Relaxed structures from a DFT study of Ga on As's site in GaAs (F-43m)

They can include metastable forms and reference structures, such as a clean host or a free molecule. Learned potentials proposed many of the starting structures, and made any amorphous part.

A periodic cell (As127Ga129, charge -1, net moment 1 μB), relaxed in HSE06:
256
Lattice="-11.3671 11.3671 11.3671 11.3671 -11.3671 11.3671 11.3671 11.3671 -11.3671" pbc="T T T"
Ga 8.524 11.363 -8.526
As 12.787 7.108 -7.103
As 9.946 9.945 -7.105
Ga 11.368 5.687 -5.683
Ga 8.523 8.525 -5.687
Ga 8.528 14.186 -5.671
As 7.104 4.262 -4.264
As 12.789 4.265 -4.262
As 9.947 7.108 -4.263
As 7.086 9.927 -4.265
As 4.263 12.788 -4.262
As 9.917 12.756 -4.245
Ga 5.683 2.843 -2.842
Ga 17.05 2.842 -2.843
Ga 8.527 5.686 -2.845
Ga 14.209 5.688 -2.841
Ga 5.672 8.514 -2.845
Ga 11.369 8.536 -2.845
Ga 8.505 11.345 -2.848
Ga 2.842 11.367 -2.843
Ga 5.688 14.206 -2.839
As 1.421 1.421 -1.42
As 7.105 1.422 -1.423
As 12.788 1.42 -1.421
As 18.472 1.423 -1.422
As 4.262 4.262 -1.42
As 9.954 4.265 -1.429
As 15.629 4.263 -1.421
As 1.419 7.103 -1.419
As 7.104 7.105 -1.424
As 12.789 7.11 -1.422
As 4.26 9.945 -1.422
As 9.944 9.947 -1.419
As 1.42 12.788 -1.421
As 7.103 12.783 -1.417
As 4.263 15.629 -1.421
Ga 5.682 0.001 -0.001
Ga 11.366 0.002 0.004
Ga 17.05 0.001 -0.001
Ga 2.844 2.839 0.005
Ga 8.536 2.845 -0.011
Ga 14.207 2.842 0
Ga 0.005 5.678 0.006
Ga 5.687 5.685 -0.002
Ga 11.37 5.687 -0.002
Ga 2.844 8.524 -0.001
Ga 8.528 8.526 -0.002
Ga -0.001 11.367 0
Ga 5.682 11.368 -0.001
Ga 2.842 14.21 0
Ga 8.505 14.215 0.021
Ga 2.839 19.881 -0.011
As 7.103 -1.42 1.422
As 12.786 -1.402 1.44
As 4.267 1.416 1.419
As 9.945 1.424 1.421
As 15.628 1.423 1.422
As 21.311 1.418 1.417
As 1.424 4.259 1.426
As 7.123 4.264 1.402
As 12.788 4.264 1.421
As 18.47 4.26 1.419
As -1.417 7.1 1.428
As 4.265 7.107 1.417
As 9.948 7.105 1.421
As 1.423 9.948 1.419
As 7.105 9.947 1.42
As 12.788 9.943 1.424
As 4.26 12.789 1.422
As 9.944 12.786 1.42
As 1.419 15.63 1.421
As 7.086 15.632 1.439
As -1.422 18.469 1.42
As 4.26 18.472 1.421
As 1.419 21.294 1.402
Ga 5.681 -2.841 2.845
Ga 11.363 -2.84 2.842
Ga 2.835 -0.022 2.821
Ga 8.524 0.002 2.845
Ga 0.013 2.819 2.845
Ga 5.704 2.848 2.822
Ga 11.364 2.845 2.844
Ga 17.049 2.839 2.843
Ga -2.839 5.673 2.845
Ga 2.864 5.67 2.845
Ga 8.525 5.687 2.84
Ga 14.21 5.684 2.842
Ga 0.01 8.522 2.845
Ga 5.687 8.526 2.841
Ga 11.37 8.524 2.843
Ga -2.84 11.362 2.844
Ga 2.844 11.368 2.843
Ga 8.528 11.369 2.84
Ga -0.001 14.207 2.842
Ga -2.841 17.047 2.842
Ga 2.838 17.053 2.843
Ga -0.004 19.892 2.84
Ga 14.206 0.011 2.853
Ga 5.672 14.212 2.853
As 1.439 1.389 4.234
As 4.294 4.244 4.234
As 7.104 -4.262 4.265
As 4.264 -1.42 4.261
As 9.945 -1.421 4.265
As 15.627 -1.421 4.262
As 7.103 1.419 4.261
As 12.785 1.429 4.271
As 18.467 1.418 4.26
As -1.419 4.24 4.264
As 9.942 4.263 4.264
As 15.631 4.264 4.264
As -4.256 7.1 4.267
As 1.443 7.103 4.264
As 7.105 7.104 4.263
As 12.788 7.102 4.265
As -1.417 9.939 4.267
As 9.948 9.946 4.262
As 4.265 9.95 4.26
As 1.419 12.786 4.264
As 7.105 12.791 4.262
As -1.419 15.629 4.265
As 4.254 15.633 4.271
As -4.263 18.469 4.262
Ga 5.681 -5.68 5.687
Ga 2.839 -2.832 5.686
Ga 8.526 -2.843 5.687
Ga 14.205 -2.844 5.681
Ga -0.004 0.015 5.68
Ga 5.678 0.005 5.694
Ga 11.363 0.002 5.687
Ga 17.048 -0.004 5.682
Ga 8.514 2.844 5.686
Ga 14.209 2.845 5.687
Ga 2.789 2.894 5.651
Ga -5.678 5.678 5.689
Ga -0.019 5.703 5.665
Ga 5.668 5.687 5.68
Ga 11.364 5.682 5.685
Ga -2.839 8.522 5.694
Ga 2.865 8.522 5.696
Ga 8.525 8.527 5.68
Ga -5.684 11.367 5.683
Ga 0.005 11.361 5.689
Ga 5.687 11.369 5.682
Ga -2.842 14.207 5.683
Ga 2.838 14.208 5.687
As 7.104 -7.103 7.104
As 4.261 -4.257 7.106
As 9.948 -4.265 7.105
As 15.621 -4.271 7.102
As 1.42 -1.41 7.103
As 7.107 -1.424 7.105
As 12.786 -1.421 7.104
As 4.248 1.435 7.071
As 9.94 1.422 7.106
As -4.258 4.259 7.108
As 7.093 4.264 7.103
As 12.785 4.261 7.105
As -7.103 7.103 7.103
As -1.42 7.103 7.127
As 4.294 7.133 7.122
As 9.942 7.103 7.104
As -4.265 9.948 7.107
As 1.424 9.941 7.108
As 7.123 9.965 7.102
As -7.105 12.788 7.104
As -1.42 12.786 7.103
As 4.262 12.787 7.105
Ga 1.466 4.216 7.15
Ga 11.371 -8.522 8.526
Ga 8.525 -5.683 8.527
Ga 14.205 -5.687 8.526
Ga 5.68 -2.834 8.529
Ga 11.366 -2.842 8.527
Ga 2.834 0.035 8.518
Ga 8.517 0.003 8.529
Ga 5.648 2.849 8.518
Ga 11.362 2.841 8.526
Ga -0.034 2.894 8.473
Ga -2.839 5.67 8.548
Ga 2.788 5.717 8.472
Ga 8.514 5.681 8.523
Ga 14.209 5.68 8.522
Ga -5.685 8.524 8.528
Ga 0.013 8.522 8.549
Ga 5.704 8.546 8.519
Ga 11.364 8.523 8.522
Ga -8.527 11.367 8.525
Ga -2.841 11.368 8.528
Ga 2.844 11.362 8.528
Ga 8.536 11.378 8.522
Ga 0.003 14.208 8.522
As 9.947 -7.103 9.948
As 7.104 -4.261 9.948
As 4.255 -1.408 9.939
As 9.944 -1.421 9.948
As 1.387 1.435 9.931
As 7.091 1.428 9.939
As 4.247 4.296 9.931
As 9.94 4.261 9.945
As -4.267 7.107 9.949
As 7.103 7.106 9.948
As 12.785 7.096 9.938
As -7.106 9.945 9.944
As 9.945 9.946 9.943
As -1.424 9.95 9.949
As -1.45 4.245 9.978
As 1.439 7.133 9.978
As 4.267 9.948 9.951
Ga 2.834 2.849 11.332
Ga 8.526 -8.528 11.366
Ga 5.683 -5.683 11.367
Ga 2.845 -2.834 11.364
Ga 8.527 -2.844 11.372
Ga 0.01 0.005 11.362
Ga 5.68 0.004 11.363
Ga 8.517 2.838 11.364
Ga -5.686 5.685 11.371
Ga -0.004 5.687 11.352
Ga 5.678 5.673 11.362
Ga 11.363 5.68 11.365
Ga -2.843 8.526 11.371
Ga 2.835 8.546 11.389
Ga 8.524 8.522 11.365
Ga 11.366 11.363 11.365
As 4.264 -4.261 12.788
As 7.104 -1.421 12.788
As 4.255 1.428 12.775
As 9.944 1.419 12.787
As 1.419 4.264 12.777
As 7.107 4.262 12.791
As -1.421 7.104 12.789
As 4.264 7.106 12.787
As 7.103 9.945 12.787
Ga 5.688 -2.844 14.211
Ga 2.845 0.003 14.201
Ga 0.002 2.844 14.198
Ga 5.68 2.838 14.201
Ga -2.844 5.687 14.209
Ga 2.839 5.681 14.198
Ga 5.681 8.522 14.207
As 4.264 -1.421 15.628
As 1.422 1.422 15.624
As 7.104 1.419 15.628
As -1.42 4.263 15.626
As 4.261 4.261 15.624
As 1.42 7.103 15.626
Ga 2.843 -2.842 17.05
Ga 0.003 0.002 17.047
Ga -2.84 2.845 17.048
Ga 2.842 2.841 17.046
Ga 0.001 5.682 17.047
Ga 5.681 5.68 17.047
As 1.421 -1.421 18.47
As -1.413 1.429 18.469
As 1.422 4.261 18.469

A periodic cell (As127Ga129, charge -2), relaxed in HSE06:
256
Lattice="-11.3671 11.3671 11.3671 11.3671 -11.3671 11.3671 11.3671 11.3671 -11.3671" pbc="T T T"
Ga 11.37 8.527 -8.529
As 7.119 7.119 -7.106
As 12.788 7.104 -7.104
As 9.953 9.953 -7.106
As 7.104 12.788 -7.104
Ga 8.532 8.533 -5.688
As 7.099 4.264 -4.262
As 4.263 7.1 -4.262
As 9.945 7.104 -4.264
As 7.104 9.945 -4.264
Ga 17.053 2.847 -2.841
Ga 8.52 5.679 -2.846
Ga 14.204 5.676 -2.849
Ga 5.678 8.521 -2.846
Ga 11.362 8.524 -2.839
Ga 8.524 11.362 -2.839
Ga 5.676 14.204 -2.849
Ga 2.846 17.053 -2.841
As 7.119 1.419 -1.406
As 12.788 1.421 -1.421
As 18.457 1.423 -1.406
As 4.263 4.264 -1.426
As 9.945 4.261 -1.421
As 15.628 4.263 -1.421
As 1.419 7.119 -1.406
As 7.103 7.103 -1.422
As 12.786 7.09 -1.435
As 4.261 9.945 -1.421
As 9.947 9.948 -1.418
As 1.421 12.788 -1.421
As 7.09 12.786 -1.435
As 4.263 15.628 -1.421
As 1.422 18.457 -1.406
Ga 11.37 -0.004 0.002
Ga 17.043 0.004 0.008
Ga 2.838 2.838 -0.015
Ga 8.532 2.837 0.008
Ga 14.206 2.846 0.002
Ga 5.678 5.679 -0.005
Ga 11.362 5.686 -0.001
Ga 2.837 8.533 0.007
Ga 8.524 8.524 -0.001
Ga 14.19 8.518 -0.007
Ga -0.004 11.37 0.002
Ga 5.686 11.362 -0.001
Ga 11.364 11.364 0.029
Ga 2.845 14.206 0.002
Ga 8.518 14.191 -0.007
Ga 0.004 17.043 0.007
As 7.104 -1.422 1.423
As 18.471 -1.419 1.42
As 4.26 1.421 1.416
As 9.953 1.419 1.428
As 15.622 1.423 1.428
As 1.42 4.261 1.416
As 7.104 4.261 1.42
As 12.787 4.268 1.423
As -1.422 7.104 1.423
As 4.261 7.105 1.42
As 9.947 7.107 1.423
As 7.107 9.948 1.423
As 1.419 9.953 1.428
As 4.268 12.788 1.423
As 1.422 15.623 1.428
As -1.42 18.471 1.42
Ga 5.676 -2.834 2.846
Ga 2.839 0.003 2.838
Ga 8.527 -0.004 2.845
Ga 14.206 -0.004 2.845
Ga 19.894 0.003 2.838
Ga 0.002 2.839 2.838
Ga 5.681 2.839 2.838
Ga 11.369 2.846 2.845
Ga 17.048 2.846 2.845
Ga -2.835 5.676 2.846
Ga 2.839 5.681 2.838
Ga 8.524 5.686 2.837
Ga 14.205 5.698 2.845
Ga -0.004 8.527 2.845
Ga 5.686 8.524 2.837
Ga 11.364 8.554 2.839
Ga 2.845 11.37 2.844
Ga 8.554 11.364 2.839
Ga -0.004 14.206 2.844
Ga 5.698 14.205 2.845
Ga 2.845 17.049 2.845
As 7.09 -4.248 4.264
As 4.255 -1.414 4.265
As 9.948 -1.426 4.263
As 15.628 -1.426 4.263
As 1.421 1.421 4.263
As 7.104 1.421 4.263
As 12.788 1.421 4.263
As -1.414 4.255 4.265
As 4.255 4.255 4.261
As 9.948 4.268 4.262
As 15.628 4.268 4.263
As -4.248 7.09 4.264
As 1.421 7.104 4.263
As 7.09 7.09 4.261
As 12.788 7.12 4.263
As -1.427 9.948 4.263
As 4.268 9.948 4.262
As 9.935 9.935 4.285
As 1.421 12.788 4.263
As 7.12 12.788 4.263
As -1.427 15.628 4.263
As 4.268 15.628 4.263
Ga 5.686 -5.683 5.688
Ga 14.205 -2.857 5.68
Ga 2.839 -2.84 5.688
Ga 8.524 -2.845 5.688
Ga 0.002 0.003 5.688
Ga 5.681 0.003 5.688
Ga 11.369 -0.004 5.681
Ga 17.048 -0.004 5.681
Ga -2.84 2.839 5.688
Ga 2.839 2.839 5.688
Ga 8.527 2.846 5.681
Ga 14.206 2.846 5.681
Ga -5.683 5.686 5.688
Ga 0.003 5.681 5.688
Ga 5.676 5.676 5.679
Ga 11.37 5.699 5.68
Ga -2.845 8.524 5.688
Ga 2.845 8.527 5.681
Ga 8.518 8.518 5.665
Ga -0.004 11.37 5.681
Ga 5.698 11.37 5.68
Ga -2.857 14.205 5.68
Ga 2.845 14.206 5.681
Ga -0.004 17.049 5.681
As 12.81 -7.094 7.115
As 4.261 -4.263 7.105
As 9.947 -4.265 7.103
As 1.42 -1.419 7.11
As 7.104 -1.419 7.105
As 12.787 -1.426 7.103
As -1.419 1.421 7.11
As 4.261 1.421 7.11
As 9.953 1.423 7.097
As 15.622 1.419 7.097
As -4.263 4.261 7.105
As 1.421 4.261 7.11
As 7.104 4.263 7.103
As 12.788 4.268 7.103
As -1.42 7.104 7.105
As 4.263 7.104 7.103
As 9.945 7.109 7.105
As -4.266 9.948 7.103
As 7.109 9.945 7.105
As 12.765 9.936 7.115
As 1.423 9.953 7.097
As -7.094 12.811 7.116
As -1.427 12.788 7.103
As 4.268 12.788 7.103
As 9.935 12.765 7.116
As 1.419 15.622 7.097
Ga 8.524 -5.683 8.526
Ga 14.19 -5.677 8.532
Ga 5.678 -2.837 8.53
Ga 11.362 -2.845 8.526
Ga 2.838 0.003 8.54
Ga 8.532 0.004 8.518
Ga 14.206 -0.004 8.523
Ga 0.003 2.838 8.54
Ga 5.684 2.847 8.528
Ga 11.37 2.846 8.523
Ga -2.837 5.679 8.53
Ga 2.846 5.684 8.528
Ga 8.53 5.688 8.521
Ga -5.683 8.524 8.526
Ga 0.004 8.533 8.518
Ga 5.688 8.53 8.521
Ga 11.385 8.518 8.532
Ga -2.845 11.362 8.526
Ga 2.845 11.37 8.523
Ga 8.518 11.385 8.533
Ga -5.677 14.191 8.532
Ga -0.004 14.206 8.523
As 9.947 -7.106 9.944
As 7.103 -4.261 9.948
As 9.945 -1.419 9.946
As 7.118 1.422 9.932
As 4.261 4.261 9.949
As 9.948 4.263 9.946
As -4.261 7.103 9.948
As 1.422 7.119 9.932
As 7.106 7.106 9.945
As -7.106 9.948 9.944
As -1.42 9.945 9.946
As 4.263 9.948 9.946
As 9.945 9.945 9.941
As 4.263 -1.422 9.951
As 1.421 1.421 9.962
As -1.422 4.264 9.951
Ga 8.524 -8.521 11.364
Ga 5.678 -5.679 11.372
Ga 11.362 -5.683 11.364
Ga 8.52 -2.837 11.372
Ga 5.69 0.018 11.36
Ga 2.845 2.845 11.396
Ga 8.522 2.847 11.366
Ga -5.679 5.679 11.372
Ga 0.018 5.691 11.36
Ga 5.684 5.684 11.366
Ga -8.521 8.524 11.364
Ga -2.837 8.521 11.372
Ga 2.846 8.522 11.366
Ga 8.53 8.53 11.362
Ga -5.683 11.362 11.364
As 9.948 -9.946 12.783
As 7.104 -7.104 12.79
As 4.263 -4.258 12.787
As 1.443 -1.432 12.777
As 7.099 -1.422 12.787
As -1.432 1.444 12.777
As 4.273 1.398 12.778
As 9.94 1.421 12.79
As -4.258 4.264 12.787
As 1.398 4.274 12.777
As 7.102 4.261 12.79
As -7.104 7.104 12.79
As -1.422 7.099 12.787
As 4.261 7.102 12.79
As -9.946 9.948 12.783
As 1.421 9.941 12.79
Ga 5.69 -2.849 14.227
Ga 8.51 0.003 14.212
Ga 5.655 2.845 14.206
Ga -2.849 5.69 14.227
Ga 2.845 5.655 14.206
Ga 8.522 5.685 14.204
Ga 0.003 8.51 14.212
Ga 5.684 8.522 14.204
Ga 2.793 0.047 14.258
Ga 0.048 2.794 14.257
As 4.273 -1.432 15.607
Ga 1.42 1.421 15.63
As 7.088 1.421 15.63
As -1.432 4.273 15.607
As 1.421 7.089 15.63
As 4.273 4.274 15.653
Ga 0.047 0.049 17.003
Ga 2.794 2.793 17.002
Ga 5.69 5.691 17.033
Ga 2.845 -2.813 17.054
Ga 5.655 -0.003 17.054
Ga -2.814 2.845 17.054
Ga -0.003 5.655 17.054
As 4.261 -4.26 18.47
As -4.26 4.261 18.47
Ga 2.845 -0.003 19.864
Ga -0.003 2.845 19.864
As 1.421 1.421 21.298
Ga 0.003 0.003 22.719

A periodic cell (As127Ga129), relaxed in DD-r2SCAN (8.6% exact exchange):
256
Lattice="-11.3151 11.3151 11.3151 11.3151 -11.3151 11.3151 11.3151 11.3151 -11.3151" pbc="T T T"
As 9.897 12.726 -9.897
Ga 11.315 8.488 -8.487
Ga 8.487 11.314 -8.484
As 7.075 7.072 -7.071
As 12.728 7.071 -7.071
As 9.903 9.9 -7.071
As 7.072 12.732 -7.071
Ga 11.311 5.656 -5.656
Ga 16.966 5.651 -5.651
Ga 8.488 8.488 -5.658
Ga 14.141 8.486 -5.659
Ga 5.664 11.32 -5.654
As 7.064 4.244 -4.244
As 12.725 4.24 -4.24
As 18.377 4.237 -4.236
As 4.286 7.108 -4.224
As 9.898 7.07 -4.242
As 15.554 7.071 -4.243
As 7.092 9.92 -4.244
As 4.244 12.732 -4.241
Ga 5.624 2.84 -2.84
Ga 11.309 2.825 -2.825
Ga 16.966 2.818 -2.818
Ga 8.479 5.656 -2.83
Ga 14.14 5.652 -2.83
Ga 5.687 8.515 -2.825
Ga 11.313 8.484 -2.831
Ga 2.838 11.321 -2.818
Ga 8.499 11.327 -2.83
Ga 5.659 14.147 -2.828
Ga 2.831 16.978 -2.825
As 7.055 1.424 -1.423
As 12.727 1.411 -1.41
As 18.38 1.406 -1.406
As 9.895 4.241 -1.414
As 15.554 4.242 -1.412
As 4.219 4.277 -1.437
As 1.431 7.108 -1.37
As 7.074 7.074 -1.411
As 12.725 7.063 -1.422
As 4.25 9.906 -1.406
As 9.9 9.9 -1.416
As 1.415 12.732 -1.412
As 7.073 12.732 -1.415
As 4.246 15.559 -1.41
As 1.416 18.391 -1.414
Ga 5.65 0.006 -0.006
Ga 11.309 -0.003 0.003
Ga 16.966 -0.003 0.004
Ga 2.816 2.84 -0.032
Ga 8.475 2.827 -0.004
Ga 14.14 2.828 0.003
Ga 19.772 2.826 0.032
Ga 5.648 5.656 -0.008
Ga 11.31 5.654 -0.001
Ga 16.967 5.654 0.008
Ga 2.831 8.515 0.032
Ga 8.487 8.485 0.002
Ga 14.142 8.472 -0.012
Ga 0.002 11.32 0.008
Ga 5.66 11.32 0.004
Ga 11.317 11.308 -0.004
Ga 2.828 14.147 0.003
Ga 0.002 16.976 -0.001
As 1.413 -1.412 1.413
As 7.069 -1.413 1.414
As 12.736 -1.417 1.418
As 18.387 -1.415 1.415
As 4.233 1.424 1.399
As 9.897 1.413 1.415
As 15.554 1.415 1.417
As 1.412 4.244 1.408
As 7.069 4.244 1.413
As 12.726 4.243 1.416
As 18.366 4.244 1.437
As -1.415 7.072 1.419
As 4.245 7.074 1.418
As 9.9 7.069 1.415
As 15.555 7.071 1.416
As 1.412 9.92 1.437
As 7.071 9.9 1.415
As 12.727 9.879 1.395
As -1.415 12.732 1.416
As 4.241 12.732 1.417
As 9.896 12.723 1.408
As 1.413 15.56 1.416
As 7.074 15.55 1.418
As -1.412 18.387 1.415
Ga 5.658 -2.828 2.828
Ga 11.314 -2.826 2.826
Ga 16.978 -2.83 2.831
Ga 2.829 0.004 2.819
Ga 8.484 -0.002 2.828
Ga 14.145 0.005 2.834
Ga 0 2.83 2.823
Ga 5.652 2.827 2.819
Ga 11.312 2.83 2.829
Ga 16.959 2.83 2.843
Ga -2.831 5.659 2.833
Ga 2.826 5.656 2.823
Ga 8.483 5.656 2.828
Ga 14.14 5.659 2.832
Ga -0.002 8.488 2.833
Ga 5.658 8.485 2.831
Ga 11.313 8.483 2.828
Ga -2.828 11.314 2.831
Ga 2.826 11.327 2.844
Ga 8.486 11.308 2.831
Ga -0.002 14.147 2.832
Ga 5.651 14.141 2.834
Ga -2.827 16.974 2.828
Ga 2.826 16.975 2.829
As 12.79 -4.246 4.247
As 4.243 -1.414 4.241
As 15.564 -1.407 4.24
As 1.416 1.414 4.239
As 7.071 1.413 4.241
As 12.727 1.417 4.245
As -1.414 4.243 4.242
As 4.242 4.241 4.239
As 9.9 4.244 4.244
As -4.244 7.072 4.247
As 1.414 7.07 4.242
As 7.071 7.069 4.244
As 12.729 7.074 4.246
As -1.415 9.9 4.247
As 4.239 9.9 4.244
As 9.9 9.897 4.244
As -4.241 12.726 4.241
As 7.064 12.723 4.24
As -1.417 15.558 4.246
As 4.239 15.559 4.245
As 7.076 -4.251 4.252
As 9.908 -1.419 4.252
As 15.549 4.246 4.252
As 1.41 12.737 4.252
Ga 11.145 -5.488 5.489
Ga 16.966 -5.654 5.655
Ga 8.482 -2.826 5.658
Ga 14.182 -2.808 5.693
Ga 0.002 0.002 5.655
Ga 5.659 -0.003 5.653
Ga 11.32 0.006 5.664
Ga -2.828 2.832 5.657
Ga 2.831 2.825 5.653
Ga 8.485 2.83 5.656
Ga 14.141 2.831 5.664
Ga -5.66 5.661 5.661
Ga 0 5.656 5.655
Ga 5.655 5.654 5.655
Ga 11.315 5.66 5.659
Ga -2.832 8.488 5.66
Ga 2.825 8.484 5.657
Ga 8.484 8.483 5.657
Ga -0.005 11.317 5.661
Ga 5.651 11.308 5.661
Ga -2.836 14.145 5.66
Ga 2.825 14.146 5.664
Ga 8.465 14.104 5.693
As 9.903 -4.247 7.134
As 1.413 -1.415 7.07
As 7.074 -1.417 7.08
As 12.735 -1.406 7.079
As -1.407 1.422 7.069
As 4.246 1.41 7.071
As 9.901 1.417 7.072
As -4.243 4.245 7.072
As 1.416 4.241 7.069
As 7.072 4.243 7.07
As 12.731 4.247 7.075
As -7.073 7.076 7.075
As -1.415 7.071 7.072
As 4.234 7.063 7.069
As 9.901 7.074 7.073
As -4.247 9.903 7.072
As 1.411 9.9 7.072
As 7.051 9.879 7.071
As -1.42 12.729 7.075
As 4.239 12.727 7.074
As 9.863 12.685 7.091
Ga 12.857 -7.201 7.202
Ga 11.238 -8.438 8.439
Ga 14.095 -5.582 8.439
Ga 8.465 -5.692 8.526
Ga 5.651 -2.833 8.489
Ga 11.349 -2.808 8.526
Ga 2.828 -0.003 8.484
Ga 8.49 0.005 8.489
Ga 0.005 2.831 8.484
Ga 5.659 2.828 8.484
Ga 11.32 2.831 8.485
Ga -2.83 5.66 8.485
Ga 2.826 5.652 8.484
Ga 8.487 5.659 8.484
Ga -5.663 8.496 8.488
Ga -0.003 8.486 8.485
Ga 5.644 8.472 8.486
Ga 11.316 8.492 8.485
Ga -2.84 11.319 8.488
Ga 2.825 11.312 8.487
Ga 8.457 11.284 8.49
As 12.695 -9.878 9.878
As 9.863 -7.09 9.945
As 7.064 -4.24 9.908
As 4.241 -1.417 9.898
As 9.896 -1.407 9.908
As 1.415 1.412 9.899
As 7.073 1.415 9.898
As -1.414 4.244 9.899
As 4.244 4.242 9.899
As 9.908 4.246 9.893
As -4.244 7.075 9.902
As 1.412 7.071 9.899
As 7.072 7.071 9.899
As -7.082 9.916 9.892
As -1.419 9.901 9.902
As 4.239 9.898 9.9
As 9.897 9.897 9.904
Ga 11.316 -11.307 11.307
Ga 11.311 -5.654 11.31
Ga 8.486 -2.83 11.322
Ga 5.66 -0.004 11.31
Ga -2.825 2.826 11.311
Ga 2.838 2.818 11.31
Ga 8.499 2.83 11.303
Ga -5.656 5.663 11.318
Ga 0.005 5.651 11.31
Ga 5.664 5.654 11.311
Ga -8.486 8.496 11.311
Ga -2.831 8.487 11.317
Ga 2.83 8.482 11.311
Ga 8.487 8.484 11.317
As 7.071 -1.415 12.731
As 4.25 1.406 12.725
As 1.42 4.237 12.721
As 7.093 4.244 12.71
As -7.072 7.075 12.73
As -1.407 7.064 12.735
As 4.249 7.075 12.723
Ga 5.658 -2.831 14.146
Ga 2.831 -0.031 14.116
Ga 0.033 2.789 14.124
Ga 5.687 2.826 14.116
Ga 2.867 5.623 14.124
Ga -2.833 5.658 14.141
As 1.431 1.37 15.522
As 4.286 4.225 15.522
As 4.245 -1.418 15.556
As -1.412 4.181 15.562
Ga 2.78 2.877 16.897
Ga 2.826 -2.823 16.975
Ga -0.004 0.006 16.97
Ga 5.648 0.008 16.975
As 1.412 -1.407 18.386
As 4.219 1.438 18.354
Ga 2.816 0.032 19.791
